MgAgN [Pnma], (010) surface, 7.1 Å film / GGA-PBEsol / surface formation energy 1.22 J/m²